Ta2Nb4CN5 in C2/m, neutral Nb vacancy (next to 6 N), 36-atom cell, from the pure elements; OFR2 (remark: doubtful: it includes the strain energy of another functional's geometry); E$_f$ 2.26 eV